Formula	Symmetry	Case	Method	Remark	γ_surf [J m⁻²]
orthorhombic iron aluminum boride (Fe3Al2B2)	Cmmm	(110) slab, film 14.2 angstroms in thickness	optB88-vdW	doubtful: it includes the strain energy of another functional's geometry	2.99
hexagonal Nb2CP	P6_3/mmc	(11-20) slab, film 6.5 angstroms in thickness	MACE-MPA-0 (machine-learned potential)	-	2.10
orthorhombic niobium iridium palladium silicide (Nb2IrPdSi2)	Pmc2_1	(010) slab, film 14.6 angstroms in thickness	HSE	doubtful: it includes the strain energy of another functional's geometry	3.00
orthorhombic Ag2GeS2Te	Imm2	(100) slab, film 8.3 angstroms in thickness	HISS	doubtful: it includes the strain energy of another functional's geometry	0.28
cubic nickel silver sulfide (Ni4AgS8)	F-43m	(001) slab, film 14.4 angstroms in thickness	r²SCAN	-	0.32
hexagonal potassium zinc phosphide (KZnP)	P6_3/mmc	(11-20) slab, film 4.0 angstroms in thickness	rVV10	-	0.56
monoclinic Pd4Au2Cu5 intermetallic	C2/m	(100) slab, film 12.8 angstroms in thickness	HSE	doubtful: it includes the strain energy of another functional's geometry	1.47
tetragonal Sc2Cu2Bi intermetallic	P4/mbm	(101) slab, film 5.0 angstroms in thickness	r²SCAN	-	1.31